* reaction of adsorbed Al(CH3)3 with adsorbed WBr5 to form adsorbed Al(CH3)3Br and WBr4 on W(110): harmonic transition-state theory on RPBE//rev-vdW-DF2 (remark: a bond is so stretched that an adsorbate may be little more than its pieces; only an estimate, as no saddle converged) log10 of the backward rate constant in site⁻¹ s⁻¹ at 300 °C and unit coverages 3.2
* TaAl<sub>3</sub> [I4/mmm], D022 structure, in shear on (110) along [1-10], other stresses relaxed: r²SCAN (remark: past the first instability in r2SCAN) volume strain ε<sub>V</sub> under 17.5% applied shear strain 0.8 %, volume strain ε<sub>V</sub> under 18.8% applied shear strain 0.9 %, volume strain ε<sub>V</sub> under 21% applied shear strain 1.2 %, volume strain ε<sub>V</sub> under 24.5% applied shear strain 1.5 %
* reactant complex (RC) of the protolysis NiCl<sub>2</sub>(g) + HBr(g) → NiBrCl(g) + HCl(g), triplet: r2SCAN-D4//ωB97X-D3(BJ) (remark: not checked against measurements) enthalpy at 298 K with respect to the infinitely separated reactants -38.6 kJ mol⁻¹
* gaseous Pd(CO)4, name: tetracarbonylpalladium: binary-encounter-Bethe (BEB) theory on G0W0 levels//ωB97X-D3(BJ) (remark: not checked against measurements) maximum total electron-impact ionization cross section 18.1 Å², incident electron energy at maximum ionization cross section 90 eV
* As substituting for Ga near the interface of Al<sub>2</sub>O<sub>3</sub> on In<sub>0.5</sub>Ga<sub>0.5</sub>As(110), 0.9 Å into the In0.5Ga0.5As from interface 2, the lower (110) face of In0.5Ga0.5As against Al2O3, at a site bonded to 3 As + 1 O: HSE06 (remark: one site in one model; one charge is only metastable; includes a wider rearrangement of the stack; not converged with the cell's size; this method missed its lab check; includes rebonding) mass-weighted distortion ΔQ (0/-1) 13.8 amu^½ Å
* stepped 4H-SiC(0001) surface with bilayer steps, H-terminated except at the reaction site, reaction Al(CH3)3(g) → Al(CH3)2* + CH3* (dissociative adsorption; Al(CH3)2 goes to the C atom and CH3 to the Si atom) at an atom of a step's edge and a top atom bonded to it (bare C and bare Si), 2.62 nm² cell: ωB97M-V//r2SCAN+rVV10 (remark: not checked against measurements) reactant adsorption energy (negative if bound) -0.54 eV
* polar Pca2_1 Hf<sub>0.5</sub>Zr<sub>0.5</sub>O<sub>2</sub>(001) slab between the (110) faces of two tungsten electrodes shorted together, 8 cation planes thick, ordered alloy, bcc W strained to fit the film, abrupt single-domain model, polarization counted from cubic fluorite, with 1/2 O removed and 1/2 F added for each outermost cation at its top interface, polarized toward the top interface: LDA on r2SCAN+rVV10 geometries (remark: the same calculation in HSE06 missed its lab check) electron Schottky barrier height with polarization pointing toward the interface 1.55 eV
* bare (010) surface of NiSi (space group Pnma, b < a and b < c), C atom (bonded to 3 C and N; C-C 1.52 to 1.53 Å, C-N 1.53 Å) of intact adsorbed SiH2(NHtBu)2, coverage 0.44 per nm²: r2SCAN+rVV10 (remark: the thin slab distorts; the surface is metastable, as it has a lower form) height h above the top non-H atom of the adsorbate-free slab 3.0 Å
* OH-terminated α-cristobalite SiO<sub>2</sub>(101) with 4.9 single Si-OH groups per nm², band of the rock of CH2 bonded to C and Mo (mixed with the rock of CH3 bonded to C; one mode per cell) at the reacting site after the step O-MoCl4* + BEt3 → O-MoEtCl3* + BEt2Cl (earlier: MoCl5 binds at O-H and loses Cl as HCl), 1.6 nm² cell: r2SCAN+rVV10 (remark: the product may have lower forms) portion of the band attributable to the stated motion 77 %
* the reaction CH3CH2OH* → CH2CH2OH* + H* on Mo(110) precovered with 3.6 PF3 per nm², 1.12 nm² cell: rev-vdW-DF2 (remark: this method missed its lab check on clean surfaces' barriers; any barrier to entering the layer is left out) apparent activation energy relative to the gas-phase reactant -0.63 eV
* Si<sub>2</sub>N<sub>2</sub>O [Cmc2<sub>1</sub>], C dopant on a N site adjacent to a N-on-O antisite defect, charge -1, spin 1/2, about C1 symmetry, nucleus: C with 3 Si at 1.79 to 1.82 Å, part of the defect and with the most spin: r2SCAN on HSE06 geometries (remark: in a test radical the isotropic part was over 25% off the all-electron value) carbon-13 contact hyperfine coupling 103 MHz, dipolar ¹³C hyperfine coupling constant T (A∥ = a<sub>iso</sub> + 2T) 64.0 MHz
* reaction Cu(CH3N(CH3)CH2C(CH3)O)(dmap)* → Cu(dmap)* + CH3N(CH3)CH2C(CH3)O* on Al/Cu-terminated η2-CuAl(001) (axes b < c < a), dmap: 1-dimethylamino-2-propoxide: RPBE//rev-vdW-DF2 (remark: this method puts whole depositions too far uphill) reaction energy E<sub>rxn</sub>, non-interacting separate adsorbates -1.50 eV
* monoclinic HfO2 [P21/c], In on Hf's site next to Zr on Hf's site, charge +1, spin 1, about C1 symmetry, nucleus: O with 2 Hf at 2.07 to 2.11 Å and 1 O at 2.32 Å, 2.98 Å from the atom with the most spin: DD-PBE0 on HSE06 geometries ¹⁷O Fermi contact term -22.7 MHz, uniaxial hyperfine constant b of the oxygen-17 nucleus (A∥ = a + 2b) -47.1 MHz, ¹⁷O C<sub>Q</sub> -11.1 MHz, net unpaired spin inside the atomic Voronoi polyhedron 0.604 electrons
* PbF<sub>2</sub>(111) in the β phase, top Pb atom (originally bonded to 7 F) carrying 1 NMe2 (the surface has 1 F fewer), 1.35 nm² cell: r2SCAN+rVV10 Pb Bader charge 1.45 e, total Bader charge of the ligands -0.56 e, outward displacement of the Pb atom 0.16 Å, shortest surface bond of the Pb atom 2.30 Å, number of remaining Pb–surface bonds 3
* near-interface O vacancy with N incorporated in an amorphous Al<sub>2</sub>O<sub>3</sub>/bixbyite In<sub>2</sub>O<sub>3</sub>(001) stack, 4.7 Å into the bixbyite In2O3 from interface 1: HISS (remark: one site in one model; the defect moves or rebonds away from this site; includes a wider rearrangement of the stack; not checked against measurements) binding energy relative to an isolated N atom with the Fermi level at midgap of bixbyite In<sub>2</sub>O<sub>3</sub> (positive = bound) 2.03 eV
* cubic SrTiO3 [Pm-3m], Au on Ti's site: r²SCAN (remark: this charge state isn't settled) Bader charge on Au for defect charge state q = -1 1.27 e
* 3-atom Fe cluster on the bare RuO<sub>2</sub>(110) surface, unreacted with the surface: RPBE (remark: the same calculation in r2SCAN+rVV10 missed its lab check; rests on an intact structure that is metastable against reacting with the surface; the slab's magnetism may be an artefact) ΔE(upright or heaped − flat-lying) 1.13 eV
* a bilayer of ZrSSe (Se-Zr-S from the bottom) on HfSe2 in AbC BcA stacking, sites lettered from the bottom, anions in capitals, strained to a common lattice: HSE06 on r2SCAN+rVV10 geometries (remark: not checked against measurements) absolute Γ-point VBM position (referenced to the vacuum above) -6.018 eV, layer 1 character of the valence-band maximum (bottom layer = 1) 99 %, layer 2 character of the valence-band maximum (bottom layer = 1) 1 %, E<sub>CBM</sub>(M) − E<sub>vac</sub> (top side) -4.979 eV, layer 1 contribution to the CBM (layers counted from the bottom) 16 %, layer 2 contribution to the CBM (layers counted from the bottom) 84 %
* 2H-WSe2 (P63/mmc) with N on 1% of the Se sites (3.2×10²⁰ cm⁻³), bulk layered crystal, periodic array of neutral dopants, at the undoped r2SCAN+rVV10 lattice, no spin-orbit coupling: r2SCAN on r2SCAN+rVV10 geometries (remark: not checked against measurements; its carriers are neither clearly free nor bound) energy shift of the bottom of the conduction band on doping, with the cores of the host atoms lined up 0.033 eV, Bloch spectral weight of the CB edge 96 %, N contribution to the conduction band minimum 0.1 %, energy of the minority-spin conduction band edge relative to the majority-spin edge 0.007 eV
* Al<sub>2</sub>SbAs [P-4m2], Cu dopant on an Al site, an ordered alloy: HSE06 d<sub>NN</sub>(Cu–As) at q = 0 2.40 Å, displacement of Cu from the lattice site in charge state 0 0.18 Å, d<sub>NN</sub>(Cu–As) at q = -1 2.42 Å, displacement of Cu from the lattice site in charge state -1 0.11 Å, d<sub>NN</sub>(Cu–As) at q = -2 2.41 Å, displacement of Cu from the lattice site in charge state -2 0.08 Å
* amorphous In-Ga-Zn oxide (In:Ga:Zn = 1:2:1), Zn atom (bonded to 5 O; 2.81 Å from the defect) at interstitial H (charge -1; as a hydroxyl; nearest metals Ga at 2.3 Å, Ga at 2.3 Å, Zn at 2.8 Å, Zn at 3.0 Å and In at 3.0 Å): r²SCAN (remark: such values missed their lab check; a learned potential made the glass; metals trap two of the electrons, and in HSE06 such forms are almost never as stable as charge +1; includes a lasting rearrangement of the glass) ⁶⁷Zn NQCC (C_Q) 23.2 MHz, asymmetry η<sub>Q</sub> of the quadrupole coupling tensor 0.31
* ZrSi<sub>2</sub> [Cmcm], Cl interstitial, another low site, Cl takes a site of Si and pushes that atom out, Cl next to 2 Zr and 7 Si, host Si displaced off the lattice sites, 0.58 Å from the nearest ideal Si site: r²SCAN (remark: rough, from a coarse k-mesh) relaxation volume ΔV<sub>rel</sub> 23.3 Å³
* isolated slab with 6 metal-atom layers built from bulk P42/nmc HfO<sub>2</sub> in the (101) orientation, indexed on a 3.6 × 3.6 × 5.2 Å cell, with 2 H2O taken up on each face, doped with 2 Gd for Hf and 1 O vacancy per 45 Å² cell, dopants in the second cation layer at the face with the lower vacuum level before doping: one-shot HSE06 on r2SCAN+rVV10 orbitals and geometries (remark: not checked against measurements) dissolution energy of bixbyite Gd<sub>2</sub>O<sub>3</sub> with displaced host cations forming monoclinic HfO<sub>2</sub> -0.408 eV per Gd
* bixbyite Y<sub>2</sub>O<sub>3</sub>(111) with a bridging hydroxyl coverage of 3.1 OH/nm², reaction O-H* + SiH3(NiPr2) → O-SiH3* + HNiPr2 (first ligand exchange), 1.94 nm² cell: r2SCAN+rVV10 (remark: this method missed its lab check on barriers; a higher saddle may lie on the way; the path ends above the lowest product, and the step's own rise may be far lower) overall energy barrier including desorption (largest rise from any state to a later one) 1.17 eV